Simulation summary

Compound  Symmetry  Case  Method  Remark  Result
OH/H-terminated Si(100)-(2×1) (one of each per dimer, all OH on the same side of the dimer row)  -  surface Si atom (bonded to 3 Si, and to O of the adsorbate; 4.2 Å below the adsorbate-free surface's top heavy atom; one of 4 alike) beside reacted RuO4 (split into O2Ru (on Si) and 2 × O (on Si)), adsorbed at a surface density of 0.85 × 10¹⁴ per cm²  r²SCAN ΔSCF on r²SCAN+rVV10 geometries  its lab check passed, but had no case like this; other products may be lower  Si 2p3/2 binding energy (referenced to the vacuum level of the adsorbate-free surface, calibrated to one measured line) 104.23 eV; Si 2p3/2 relative binding energy (substrate line set to zero) 0.66 eV; initial-state contribution to the substrate-referenced silicon 2p3/2 binding-energy shift 0.43 eV; screening component of the substrate-referenced silicon 2p3/2 binding-energy shift 0.23 eV
reaction TiCpNCl* → TiCpN* + Cl* on N/Ti-terminated TiN(100)  -  -  harmonic transition-state theory on optB88-vdW//rev-vdW-DF2  the same calculation in rev-vdW-DF2 missed its lab check on barriers  decadic logarithm of the forward rate coefficient in s⁻¹ at 200 °C 1.0; decadic logarithm of the forward rate coefficient in s⁻¹ at 300 °C 3.2; decadic logarithm of the forward rate coefficient in s⁻¹ at 400 °C 4.7; log10 of the reverse rate coefficient in s⁻¹ per surface site at 300 °C, for unit coverages of the reacting species 10.0
amorphous In-Ga-Zn oxide (In:Ga:Zn = 1:1:2)  -  Zn atom (bonded to 3 O at 1.85 to 1.93 Å), defect-free, quenched sample 1  HSE06 on r²SCAN geometries  such values missed their lab check; a learned potential made the glass  QCC C_Q for Zn-67 52.5 MHz
aluminum  Fm-3m  under uniaxial strain perpendicular to (111), in-plane lattice parameters fixed  r2SCAN  past the first instability in r2SCAN  ΔV/V$_{0}$ at 18% tensile strain 18.0 %; ΔV/V$_{0}$ at 21% tensile strain 21.0 %; ΔV/V$_{0}$ at 24% tensile strain 24.0 %; ΔV/V$_{0}$ at 27% tensile strain 27.0 %
pristine (0001) facet of Co  -  ordered monolayer of the phosphonic acid C11H23O3P (R-PO(OH)2 → RPO3H* + ½ H2, R = undec-10-enyl), coverage 3.81 molecules nm⁻², 1 per surface cell  BEEF-vdW on rev-vdW-DF2 geometries  not checked against measurements  average reaction energy per adsorbate (uncoated surface and gas as reference, negative = favourable) -1.62 eV; bare-substrate work function 5.14 eV
pair of neutral Se and Pt atoms in vacuum  -  lowest-lying state found, measured from the free-atom dissociation limit  scalar-relativistic CCSD(T)  not checked against measurements; lacks spin-orbit coupling, which matters here  interaction energy at a separation of 1.8 Å -0.473 eV; interaction energy at a separation of 2 Å -3.271 eV
Ge/Ti co-substituted Hf$_{0.5}$Zr$_{0.5}$O$_{2}$ (monoclinic, P21/c) with cation fractions of 3.12% and 3.12%, respectively  -  cell and ions relaxed to zero stress, single Hf$_{15}$Zr$_{15}$GeTiO$_{64}$ SQS cell  HSE06  not checked against measurements  theoretical band gap E$_{g}$ (counting any defect levels) 4.82 eV
H–H bond cleavage (H$_{2}$* → 2 H*) on Ru(0001) at a Cp precoverage of 2.5 per nm²  -  cell cross-section 1.59 nm^2  rev-vdW-DF2  this method missed its lab check on clean surfaces' barriers; an adsorbed state may be short-lived; the top lies below the separated reactants or products  intrinsic activation energy of the surface step, from the adsorbed reactant -0.03 eV